CuSbTe2 in R-3m, rhombohedral / LDA (VWN) / average DOS within approximately ±0.2 eV of the Fermi level 0.344 states/eV per atom / Fermi-surface average of v_F 8.662 10⁵ m/s
MnRh2Sn in Fm-3m, on the lattice of MnRh2Ge / DFT (PBEsol) / average DOS within approximately ±0.2 eV of the Fermi level 0.497 states/eV per atom / Fermi-surface average of v_F 4.135 10⁵ m/s / spin polarisation of the electronic states near the Fermi level -5.93 % / largest local magnetic moment (spin contribution) 3.553 μ_B